Calculated properties

## Al4PAsSb2 (Cm), +2% biaxial strain in the (100) plane
PBE+D3(BJ) results
m$_{e}$*: 0.12 m_e

## CaH2O2, sheet, +3% biaxial strain in its plane
HSE06@PBE results
calculated electronic band gap: 5.3 eV

## spinel MgGa2O4 (Fd-3m), at 3 GPa
HSE06@PBE results
calculated electronic band gap: 5.2 eV

## Cu3Ti-type Cu$_{3}$Sn
RPBE results
DOS within ~0.2 eV of E$_{F}$: 0.255 states/eV per atom

## ordered Hf$_{0.5}$Zr$_{0.5}$Si$_{0.5}$Ge$_{0.5}$O$_{4}$ (I-4), +3.38% shear strain between [110] and [001]
PET-OMAD-S (machine-learned potential) results
energy difference ΔE with respect to the unstrained lattice: 2.706 meV/atom
shearing stress (τ): 2.524 GPa

## TiSiC$_{2}$ (P3m1)
RPBE results
reciprocal of the direction-averaged inverse hole effective mass: 0.606 m_e

## PtS2, sheet
DFT-PBE results
ionisation energy: 6.3 eV

## Ni$_{2}$AgAl (Fm-3m), on the lattice of Ni2GaAl
DFT-PBEsol results
average nearest-neighbor distance: 2.482 Å
average distance from the Ag site to its 8 nearest neighbors: 2.482 Å